[HSE06-D3(BJ)//r2SCAN+rVV10] a-Si3N4 with coverages of 4.3 nm⁻² for F and 4.3 nm⁻² for NH, etch step (*N)3SiF + CHF3(g) → (*N)2SiF2 + *N(CHF2) (CHF3 breaking the Si-N back bond), Si site with initial bond lengths Si-F 1.58 Å and Si-N 1.73, 1.77, 1.80 Å, breaking the 1.73 Å bond, 1.16 nm² cell (remark: r2SCAN+rVV10 missed its lab check on barriers; a lower path may exist; its edge-sharing tetrahedra may be unusually reactive; one patch of a glass that a learned potential made; one site of one small amorphous model; the surface is metastable, as it has a lower form): barrier height ΔE‡ above the adsorbed pre-reaction complex = 3.45 eV, transition state energy E_TS referenced to the free reactants = 3.17 eV, backward activation energy E_a,b = 2.29 eV, overall energy barrier (largest rise from any state to a later one) = 3.45 eV
[ωB97M-V//r2SCAN+rVV10] SiO2 (amorphous, dried, strained exposed Si, 1.4 free OH/nm²), reaction Mo(CO)6 → Mo(CO)5* + CO, surface cell area 1.45 nm² (remark: r2SCAN+rVV10 missed its lab check on barriers; one patch of a glass that a learned potential made; the slab has a lower form): barrier height measured from the adsorbed state = 1.28 eV, ΔE_TS (vs. separated reactants) = 0.58 eV
[r2SCAN+rVV10] Si(111) with one F on each top Si atom, etch step (*Si)3SiF + FNO(g) → (*Si)2SiF2 + *Si(NO) (FNO breaking the Si-Si back bond), 1.15 nm² supercell (remark: this method missed its lab check on barriers; a lower path may exist; a structure isn't fully relaxed; its electronic state is in doubt; the path was followed in a higher electronic state): activation energy barrier, intermediate as reference = 0.54 eV
[RPBE//r2SCAN+rVV10] Si0.5Ge0.5(100)(2×1) with one F per dimer atom, etch step (*Si)2GeF2 + HF(g) → (*Si)GeF3 + *SiH (HF breaking the Ge-Si back bond; once the site has reacted with 1 F2), one Ge at the site coordinated before the step to F at 1.72 and 1.77 Å and Si at 2.39 and 2.40 Å, 1.22 nm² simulation cell (remark: r2SCAN+rVV10 missed its lab check on barriers; one random arrangement of the alloy): barrier height measured from the adsorbed state = 1.79 eV, apparent activation barrier relative to the separated reactants = 1.76 eV, activation barrier in the reverse direction = 1.61 eV
[RPBE//r2SCAN+rVV10] a-HfO2 surface, F surface density 6.7 nm⁻², ligand transfer F* + SiCl2(CH3)2 → Cl* + SiFCl(CH3)2, which hands Cl to a top Hf atom (originally bonded to 5 F and 1 O), 1.19 nm² supercell (remark: r2SCAN+rVV10 missed its lab check on barriers; a higher saddle may lie on the way; one patch of a glass that a learned potential made; the barrier may be largely the molecule's release from another site; the surface is metastable, as it has a lower form): barrier height measured from the adsorbed state = 0.81 eV, apparent activation barrier relative to the separated reactants = 0.98 eV, E_TS − E_products(ads) = 0.64 eV, largest cumulative energy rise from any state to a later one on the reaction and desorption pathway = 0.98 eV
[HSE06-D3(BJ)//r2SCAN+rVV10] clean AlN(10-10), reaction Ga (adatom) + Al (top layer) → Ga (top layer) + Al (adatom) (an adatom's exchange into the top layer), 1.23 nm² cell (remark: not checked against measurements): activation energy E_a = 2.52 eV, ΔE‡_rev = 0.74 eV
[rev-vdW-DF2//r2SCAN+rVV10] H-covered GaN(0001), with one Si atom in the nearest like top site that isn't bonded to the site, reaction H* + H* → H2(g) (recombinative desorption) at two neighbouring top atoms (Ga-H and Ga-H), θ_H = 0.75 ML, cell area 1.05 nm² (remark: r2SCAN+rVV10 missed its lab check on barriers): activation energy E_a = 1.82 eV, barrier for the back reaction of the adsorbed products = 0.07 eV
[ωB97M-V//r2SCAN+rVV10 with a CCSD(T) cluster correction] Ge(001)-(2×1):H surface, apart from the reacting sites, reaction SiH2CH3* → SiH* + CH4(g) (elimination from an adsorbed fragment; the group's CH3 leaves with one of its own H atoms) at the two atoms of one dimer (Ge-SiH2CH3 and Ge-H), 2.56 nm² supercell (remark: not checked against measurements): E_act, measured from the start of the reaction coordinate = 2.91 eV, barrier for the back reaction of the adsorbed products = 1.24 eV, max(E_j − E_i) over all states i and later states j of the reaction path, including the desorbed state = 2.91 eV
[rev-vdW-DF2//r2SCAN+rVV10] bare W(110) surface, reaction SiMe2(nOct)(NMe2) → C12H28NSi* + H* (by C-H scission; SiMe2(nOct)(NMe2) = (dimethylamino)dimethyl(octyl)silane), surface cell area 1.48 nm² (remark: r2SCAN+rVV10 missed its lab check on barriers; crowded by its periodic images): barrier height measured from the adsorbed state = 0.32 eV, ΔE_TS (vs. separated reactants) = -1.58 eV
[r2SCAN+rVV10] otherwise adsorbate-free AlAs(110) surface, reaction AsH3(g) + CH3* → AsH2* + CH4(g) (exchange with a surface group; the molecule's H atom bonds to the surface group's C atom, and the rest of the molecule stays on the surface) at a surface Al atom, next to an H-covered As atom, in-plane cell area 1.36 nm² (remark: not checked against measurements; the barrier may be largely the molecule's release from another site): ΔE‡ (from the adsorbed state) = 1.68 eV, relative energy of the transition state (zero = separated reactants) = 0.76 eV, barrier for the back reaction of the adsorbed products = 1.47 eV
[HSE06-D3(BJ)//r2SCAN+rVV10] amorphous Ta2O5 with 4.7 OH per nm², reaction O-H* + MoOF4 → O-MoF4(OH)*, 1.27 nm² cell (remark: r2SCAN+rVV10 missed its lab check on barriers; a lower path may exist; a proton moves first, over the path's highest saddle; includes a surface proton's move; one patch of a glass that a learned potential made; other bonds change too; the slab has a lower form): barrier height measured from the adsorbed state = 0.48 eV
[r2SCAN+rVV10] bare Cu(111), reaction W(CO)6 → W(CO)5* + CO* (dissociative adsorption), 0.88 nm² cell (remark: this method missed its lab check on barriers; a barrierless path may exist): ΔE‡ (from the adsorbed state) = 0.01 eV, relative energy of the transition state (zero = separated reactants) = -0.51 eV, ΔE‡_rev = 1.31 eV, overall energy barrier (largest rise from any state to a later one) = 0.01 eV
[rev-vdW-DF2//r2SCAN+rVV10] AlN(10-10) with all outermost Al and N atoms singly capped by F and H respectively, etch step *NH + HBr(g) → Br (on 1 Al) + *NH-H (HBr splitting its H-Br bond), cell area 0.93 nm² (remark: not checked against measurements): barrier height ΔE‡ above the adsorbed pre-reaction complex = 2.23 eV, transition state energy E_TS referenced to the free reactants = 1.85 eV, backward activation energy E_a,b = 0.15 eV, overall energy barrier (largest rise from any state to a later one) = 2.23 eV
[rev-vdW-DF2//r2SCAN+rVV10] hydroxylated m-ZrO2(001) with 7.5 bridging OH groups per nm², reaction O-H* + MoO2Cl2 → O-MoO2Cl* + HCl (first ligand exchange), 1.07 nm² supercell (remark: r2SCAN+rVV10 missed its lab check on barriers): ΔE‡ (from the adsorbed state) = 1.57 eV, relative energy of the transition state (zero = separated reactants) = -0.09 eV, reverse barrier height with respect to an intermediate = 1.41 eV
[rev-vdW-DF2//r2SCAN+rVV10] five-coordinate site of ScF3(100), ligand transfer F* + SiCl2(CH3)2 → Cl* + SiFCl(CH3)2, which hands Cl to a top Sc atom (originally bonded to 5 F), 1.62 nm² supercell (remark: r2SCAN+rVV10 missed its lab check on barriers): barrier height measured from the adsorbed state = 0.69 eV, apparent activation barrier relative to the separated reactants = -0.10 eV, E_TS − E_products(ads) = 0.76 eV, largest cumulative energy rise from any state to a later one on the reaction and desorption pathway = 0.69 eV
[rev-vdW-DF2//r2SCAN+rVV10] Cu2O(100) with bridging OH at an areal density of 5.6/nm², standing in for copper's native oxide, reaction AlMe2(OiPr) → AlMe(OiPr)* + Me* (AlMe2(OiPr) = isopropoxodimethylaluminium), surface cell area 1.43 nm² (remark: r2SCAN+rVV10 missed its lab check on barriers; includes a rearrangement of the surface): barrier height measured from the adsorbed state = 1.12 eV
[HSE06-D3(BJ)//r2SCAN+rVV10] H-precovered 4H-SiC(000-1) surface with bilayer steps, bare only where the reaction needs open sites, reaction CH3* + H* → CH4(g) (recombinative desorption) at two neighbouring atoms of a step's edge (Si-CH3 and Si-H), 2.62 nm² supercell (remark: r2SCAN+rVV10 missed its lab check on barriers; a spin crossing wasn't calculated; a state with two lone dangling bonds may have a lower, spin-polarized form): activation energy E_a = 3.59 eV
[r2SCAN+rVV10] bare Ru(0001), reaction C5H14NSi* + NH3 → SiMe3(NMe2) + NH2* at a full inhibitor layer of (dimethylamino)trimethylsilane (bound by SiMe3(NMe2) → SiC5H14N* + ½ H2; 1.9 per nm²), 1.57 nm² cell (remark: this method missed its lab check on layers' densities and losses): barrier height measured from the adsorbed state = 1.57 eV, ΔE_TS (vs. separated reactants) = 0.74 eV, reaction energy with the products still adsorbed, referenced to the separated reactants = -0.46 eV, E(separated products) − E(separated reactants) = 0.57 eV, by-product desorption energy = 1.04 eV
[r2SCAN+rVV10] Mo(110)-(2×1)-O (0.5 ML, threefold hollow sites), reaction aniline → NHPh* + H* (by N-H scission, on the surface's metal atoms), surface cell area 1.12 nm² (remark: this method missed its lab check on barriers): barrier height measured from the adsorbed state = 1.14 eV, ΔE_TS (vs. separated reactants) = -0.24 eV
[HSE06-D3(BJ)//r2SCAN+rVV10] bare monoclinic WO3(001), etch step CH3F(g) → CH3 (on 1 O) + F (on 1 W) (CH3F breaking its C-F bond), 1.08 nm² cell (remark: not checked against measurements): barrier height measured from the adsorbed state = 2.17 eV, apparent activation barrier relative to the separated reactants = 1.54 eV, activation barrier in the reverse direction = 1.96 eV
[r2SCAN+rVV10] H-terminated GaN(0001), reaction SiH2(g) + H* → SiH3* (insertion in a surface bond) at a surface Ga atom, θ_H = 0.75 ML, cell area 1.05 nm² (remark: not checked against measurements): ΔE‡ (from the adsorbed state) = 0.43 eV, ΔE‡_rev = 1.53 eV
[RPBE//r2SCAN+rVV10] otherwise adsorbate-free GaAs(110) surface, reaction H2(g) + CH3* → H* + CH4(g) (exchange with a surface group; the molecule's H atom bonds to the surface group's C atom, and the rest of the molecule stays on the surface) at a surface Ga atom, next to an H-covered As atom, in-plane cell area 1.35 nm² (remark: not checked against measurements): ΔE‡ (from the adsorbed state) = 1.49 eV, relative energy of the transition state (zero = separated reactants) = 1.56 eV, barrier for the back reaction of the adsorbed products = 1.65 eV, max(E_j − E_i) over all states i and later states j of the reaction path, including the desorbed state = 1.56 eV
[PBE0-D3(BJ) on r2SCAN+rVV10 geometries] amorphous Nb2O5 network, reaction Nb-O + H2O → Nb-OH + H-O of one molecule with one Nb-O bond, site selected as typical, Nb–O distance 1.91 Å, first shell of 5 O for the attacked Nb and 2 Nb for the leaving O, Nb–O–Nb = 151° (remark: barely checked against measurements; a learned potential made the glass; other bonds change too; probably about 0.2 eV too low, to judge by coupled cluster on molecules; the search is unsure in glasses with a metal; includes the molecule's move from another atom, where it may react more easily; the attacked bond doesn't fully break): activation energy relative to the molecule's lowest-energy state next to the bond = 1.59 eV
[HSE06-D3(BJ)//r2SCAN+rVV10] amorphous Si2N2O surface model with NH2, OH and NH groups at respective areal densities of 1.7, 3.4 and 3.4 nm⁻², reaction O-H* + MoOCl4 → O-MoCl4(OH)*, surface cell area 1.18 nm² (remark: r2SCAN+rVV10 missed its lab check on barriers; a higher saddle may lie on the way; its edge-sharing tetrahedra may be unusually reactive; one patch of a glass that a learned potential made; the slab has a lower form): barrier height measured from the adsorbed state = 0.88 eV, ΔE_TS (vs. separated reactants) = -0.37 eV
[rev-vdW-DF2//r2SCAN+rVV10] bare Rh(111), reaction F* + H* → HF (ligand's removal by adsorbed hydrogen; following HF → F* + H*), 0.99 nm² cell (remark: not checked against measurements; its electronic state is in doubt; r2SCAN+rVV10's magnetism here may be an artefact): activation energy E_a = 0.76 eV, barrier for the back reaction of the adsorbed products = 0.55 eV
[HSE06-D3(BJ)//r2SCAN+rVV10] amorphous Al2O3 with 7.2×10¹⁴ OH/cm², reaction C2F3O2* + H* → CF3COOH at a full inhibitor layer of CF3COOH (bound by CF3COOH + OH* → C2O2F3* + H2O; 3.6 per nm²), surface cell area 1.11 nm² (remark: r2SCAN+rVV10 missed its lab check on layers' densities and losses; one patch of a glass that a learned potential made; the slab has a lower form): reaction barrier = 0.93 eV, reaction energy excluding product desorption = 0.83 eV, overall reaction energy to the desorbed, non-interacting products = 1.60 eV, by-product desorption energy = 0.77 eV
[r2SCAN+rVV10] bare MgO(100), etch step SOCl2(g) → Cl (on 1 Mg) + SOCl (on 2 Mg and 1 O) (SOCl2 breaking its S-Cl bond), 1.41 nm² cell (remark: not checked against measurements; a lower path may exist): barrier height ΔE‡ above the adsorbed pre-reaction complex = 0.72 eV, transition state energy E_TS referenced to the free reactants = -0.07 eV, backward activation energy E_a,b = 1.39 eV, overall energy barrier (largest rise from any state to a later one) = 0.72 eV
[PBE0-D3(BJ) on r2SCAN+rVV10 geometries] amorphous La2Si2O7 network, reaction Si-O + H2O → Si-OH + H-O of one molecule with one Si-O bond, avg. over 3 typical bond sites (remark: barely checked against measurements; a learned potential made the glass; probably about 0.2 eV too low, to judge by coupled cluster on molecules; the search is unsure in glasses with a metal; at some sites the attacked bond doesn't fully break; a higher saddle may lie on the way; at some sites a higher saddle may lie on the way; at some sites it includes the molecule's move from another atom, where it may react more easily): activation energy relative to the molecule's lowest-energy state next to the bond = 1.42 eV
[rev-vdW-DF2//r2SCAN+rVV10] β-ZrF4(100) bearing one additional ZrF4 unit, ligand transfer F* + SiCl2(CH3)2 → Cl* + SiFCl(CH3)2, which hands Cl to the added Zr atom (originally bonded to 6 F), 1.54 nm² supercell (remark: r2SCAN+rVV10 missed its lab check on barriers): barrier height measured from the adsorbed state = 0.64 eV, apparent activation barrier relative to the separated reactants = 0.10 eV, E_TS − E_products(ads) = 0.79 eV, largest cumulative energy rise from any state to a later one on the reaction and desorption pathway = 0.73 eV
[optB88-vdW//r2SCAN+rVV10] a-MoO3 with 4.1 OH/nm² (Mo native oxide model), reaction MoCp2H2 → MoH(C5H5)2* + H* (MoCp2H2 = bis(cyclopentadienyl)dihydridomolybdenum), surface cell area 1.46 nm² (remark: r2SCAN+rVV10 missed its lab check on barriers; one patch of a glass that a learned potential made; the path was followed in a higher electronic state): barrier height measured from the adsorbed state = 1.05 eV, ΔE_TS (vs. separated reactants) = -1.00 eV
[rev-vdW-DF2 on r2SCAN+rVV10 geometries] amorphous Y2Si2O7 network, reaction Si-O + H2O → Si-OH + H-O of one molecule with one Si-O bond, for cleavage of an individual 1.62 Å Si–O bond chosen for a low-lying transition state, target Si bearing 4 O, departing O shared by 1 Si and 2 Y at 94° and 126° to that bond (remark: barely checked against measurements; a learned potential made the glass; other bonds change too; probably about 0.2 eV too low, to judge by coupled cluster on molecules; the search is unsure in glasses with a metal; includes the molecule's move from another atom, where it may react more easily; the attacked bond doesn't fully break): activation energy relative to the molecule's lowest-energy state next to the bond = 1.25 eV
[HSE06-D3(BJ)//r2SCAN+rVV10] hydroxylated wurtzite ZnO(0001), OH_br density = 5.6 nm⁻² (br = bridging), reaction O-InMe2* + H2O → O-InMe(OH)* + CH4 (co-reactant's ligand exchange; following O-H* + InMe3 → O-InMe2* + CH4; the grafted In is bonded to one O and one OH of the surface), 1.08 nm² supercell (remark: r2SCAN+rVV10 missed its lab check on barriers; the polar slab has an unscreened field): ΔE‡ (from the adsorbed state) = 1.15 eV, relative energy of the transition state (zero = separated reactants) = -0.01 eV, barrier for the back reaction of the adsorbed products = 1.41 eV